Computed values

scalar-relativistic r2SCAN predicts that a pair of neutral Cu and Cd atoms in vacuum (lowest electronic state found, spin-unrestricted) has a net number of unpaired spins at a separation of 0.3 Å of 1, a net number of unpaired spins at a separation of 0.35 Å of 1, a net number of unpaired spins at a separation of 0.4 Å of 1, a net number of unpaired spins at a separation of 0.45 Å of 1, a net number of unpaired spins at a separation of 0.5 Å of 3 and a net number of unpaired spins at a separation of 0.6 Å of 1.